First-principles data

HSE06 hybrid DFT gives cesium hexafluoroantimonate (space group No. 186) a formation energy of -2.65 eV per atom.
r²SCAN+U+rVV10 predicts that WIBr2 (space group Cmcm) has a formation energy of -0.50 eV per atom.
As measured, TiO2 (rutile, P42/mnm) has a formation enthalpy of -944 kJ/mol (298 K). DFT (PBE) predicts that TiO2(B) (space group C2/m) has a formation energy of -3.05 eV per atom.
r²SCANh gives InBaI2Cl (space group No. 187) a formation energy of -1.68 eV per atom.
r²SCAN+rVV10 gives PbTl2GeS4 (space group No. 9) a formation energy of -0.51 eV per atom.
r²SCAN+rVV10 predicts that BaHgPb (space group P63/mmc) has a formation energy of -0.64 eV per atom.
r2SCAN meta-GGA predicts that CdLi2Sb (space group No. 225) has a formation energy of -0.44 eV per atom.
r²SCAN+rVV10 predicts that Cu3W2Cl9 (space group P1) has a formation energy of -0.82 eV per atom.
r²SCAN+rVV10 predicts that TlInGe2Se6 (space group P1) has a formation energy of -0.46 eV per atom.
r2SCAN meta-GGA predicts that Cu2SrGe2 (space group No. 139) has a formation energy of -0.40 eV per atom.
r²SCAN+rVV10 gives Sn5I12 (space group No. 149) a formation energy of -0.47 eV per atom.
DFT (PBE) predicts that Tl3AsO4 (space group P63) has a formation energy of -1.07 eV per atom.
r2SCAN meta-GGA gives RhW2Sc (space group No. 99) (non-spin-polarized) a formation energy of -0.36 eV per atom.
r2SCAN meta-GGA predicts that Ir3CaB2 (space group No. 191) has a formation energy of -0.65 eV per atom.
r2SCAN meta-GGA predicts that CoMnRb2H6 (space group No. 139) has a formation energy of -0.03 eV per atom.
r²SCAN+U predicts that MoLi2F5 (space group No. 12) has a formation energy of -2.91 eV per atom.
r²SCAN+rVV10 predicts that CaRa2Br6 (space group No. 14) has a formation energy of -2.42 eV per atom.
DFT (PBE) gives TaAu2RbSe4 (space group No. 40) a formation energy of -0.64 eV per atom.
r²SCAN+rVV10 predicts that MnBaSb2 (space group No. 44) has a formation energy of -0.82 eV per atom.
DFT (PBE) gives ZnPdSr (space group No. 62) a formation energy of -0.56 eV per atom.
r²SCAN+U gives Li2AlBO4 (space group I-4) a formation energy of -2.80 eV per atom.
DFT (PBE) gives Sc3GeO (space group Pm-3m) a formation energy of -1.50 eV per atom.
r2SCAN meta-GGA predicts that Cu2K3O4 (space group No. 63) has a formation energy of -1.21 eV per atom.
r2SCAN meta-GGA gives BiCdO2Br (space group P21/m) a formation energy of -1.28 eV per atom.
r2SCAN meta-GGA gives titanium oxydifluoride (space group No. 148) a formation energy of -3.51 eV per atom.
r²SCAN+U predicts that WGdBa2O6 (space group No. 148) has a formation energy of -3.11 eV per atom.
HSE06+D3 predicts that BaGeOTeSe (space group No. 19) has a formation energy of -1.54 eV per atom.
HSE06 hybrid DFT gives NbLaBa2O6 (space group No. 87) a formation energy of -3.11 eV per atom.
r2SCAN meta-GGA gives Nd3Ru4Os2P6 (space group I4/mmm) a formation energy of -1.02 eV per atom.
r2SCAN meta-GGA predicts that LuSF (space group No. 129) has a formation energy of -3.22 eV per atom.
r²SCAN+rVV10 gives Hg3PtCs (space group No. 221) a formation energy of -0.33 eV per atom.
r2SCAN meta-GGA predicts that AuPbO2 (space group No. 2) has a formation energy of -0.72 eV per atom.